DFT results

Dy₂Ni₃Ga₅ (No. 72), (001) slab
functional: r²SCAN
surface energy γ: 1.51 J/m^2

Sr₃Ru₂O₇ (bilayer strontium ruthenate) (No. 139)
functional: r²SCAN
density: 6.08 g/cm³
E_compound − E_competing phases: 6 meV per atom
cohesive energy: 5.38 eV/atom
D(E_F): 0.18 per eV per atom

fluorite cadmium fluoride (No. 225)
functional: rev-vdW-DF2
net magnetic moment μ: 0.00 μB/atom

Y₂Rh₃In (No. 166)
functional: r²SCAN
atomic volume: 19.1 Å^3/atom

GdBiO₃ (No. 148)
functional: r²SCAN
atomic volume: 15.9 Å^3/atom

MgMn₂Rh₂O₈ (No. 44)
functional: r2SCAN+U
remark: without scattering by spins
κ_L along a at 300 K (BTE, r2SCAN+U): 44.40 W m⁻¹ K⁻¹
κ_lat,b (300 K, BTE, r²SCAN+U): 38.41 W m⁻¹ K⁻¹
lattice thermal conductivity along the c axis at 300 K (BTE, r2SCAN+U): 39.94 W m⁻¹ K⁻¹
r2SCAN+U Boltzmann-transport lattice thermal conductivity κ_l along the highest-κ direction at 300 K: 44.40 W m⁻¹ K⁻¹
average lattice thermal conductivity of the isotopically pure crystal at 300 K (BTE, r2SCAN+U): 41.07 W m⁻¹ K⁻¹

Al₅Sb₃Te₃ (No. 8), temperature: 300
functional: r²SCAN
highest principal lattice thermal conductivity (LTC) at 300 K from an r2SCAN phonon BTE calculation: 11.40 W m⁻¹ K⁻¹
isotropic average of the lattice thermal conductivity tensor at 300 K without isotopic disorder (phonon Boltzmann equation, r2SCAN meta-GGA): 10.64 W m⁻¹ K⁻¹
relative weight of four-phonon processes in the scattering of heat-conducting phonons at 300 K (r2SCAN Boltzmann transport): 10.0 %
MFP below which phonons contribute 50% of κ_lat at 300 K (r²SCAN, BTE): 121.7 nm
lattice thermal conductivity κ_a at 300 K from r2SCAN BTE calculations: 11.10 W m⁻¹ K⁻¹
lattice thermal conductivity along the b axis at 300 K (BTE, r2SCAN): 9.20 W m⁻¹ K⁻¹

Hf₆CN₂ (No. 162)
functional: r²SCAN
formation energy per atom: -1.16 eV/atom